| formula | space group | system | theory | remark | result |
|---|---|---|---|---|---|
| Y2NbRu5Si2 | P4/mbm | - | r2SCAN | - | resistivity–mean free path product along the worst axis 41.4 ×10⁻¹⁶ Ω m² |
| Na2Bi2PaSe6 | C2/m | - | r2SCAN+rVV10 | - | EFG Vzz (Na) 0.195 ×10²¹ V/m²; asymmetry parameter of the electric field gradient at Na 0.03; absolute value of the nuclear quadrupole coupling constant of sodium 0.490 MHz; highest Na NQR frequency 0.245 MHz; EFG Vzz (Bi) 8.00 ×10²¹ V/m²; asymmetry parameter of the electric field gradient at Bi 0.60 |
| Tl2B2S5 | Cmcm | - | r2SCAN+rVV10 | - | EFG Vzz (Tl) 3.63 ×10²¹ V/m²; asymmetry parameter of the electric field gradient at Tl 0.07; EFG Vzz (B) 2.16 ×10²¹ V/m²; asymmetry parameter of the electric field gradient at B 0.44; absolute value of the nuclear quadrupole coupling constant of boron 2.12 MHz; highest B NQR frequency 1.10 MHz |
| TmZn3 | Pnma | - | r2SCAN | - | ratio of absorption cross-section to particle volume for a small sphere suspended in water at wavelengths of 400 to 700 nm 14 μm²/μm³; ratio of absorption cross-section to particle volume for a small sphere suspended in water at wavelengths of 700 to 1350 nm 4.6 μm²/μm³ |
| Sc2HfTaN4 | P2/m | - | r2SCAN | metallic, and in good metals electrons carry most of the heat | B/G ratio 1.46; compressional wave velocity 7.29 km s⁻¹; transverse wave speed cT 4.36 km s⁻¹; Debye sound velocity vD 4.82 km s⁻¹; TD 643 K; minimum lattice thermal conductivity κ_min 1.8 W m⁻¹ K⁻¹ |
| Ca3Fe4P4 | I-43m | - | r2SCAN | - | distance between the nearest iron and phosphorus atoms 2.23 Å; distance between the nearest calcium and phosphorus atoms 2.93 Å |
| ordered Ba0.5Sr0.25Ca0.25Se | P2/m | - | r2SCAN+rVV10 | - | mean atomic volume 32 Å3/atom |
| Ac2IrBr | R-3m | - | r2SCAN+rVV10 | - | number of 6d electrons per actinium atom in filled states 2.0; occupied Ac 6d band centre relative to EF -2.67 eV; number of 5f electrons per actinium atom in filled states 0.4; occupied Ac 5f band centre relative to EF -2.77 eV; number of 5d electrons per iridium atom in filled states 8.0; occupied Ir 5d band centre relative to EF -2.63 eV |
| CsAg2CeF8 | I422 | - | HSE06 | - | calculated band gap 0.0 eV |
| YPt4In6 | I-42m | - | r2SCAN | - | Fermi-level density of states g(EF) in the presence of SOC 0.19 per eV per atom |
| Mg6IrAu5 | Cmmm | - | r2SCAN | - | average Bader charge of Mg 1.62 e; average Bader charge of Ir -2.06 e; average Bader charge of Au -1.53 e |
| ordered GaSb0.5P0.5 | I-42d | 121Sb Mössbauer spectrum | r2SCAN | - | isomer shift (IS) at the Sb site relative to InSb 0.87 mm/s; antimony nuclear quadrupole coupling e²Qq 0.55 mm/s; EFG Vzz (Sb) -1.25 ×10²¹ V/m²; asymmetry parameter of the electric field gradient at Sb 0.00 |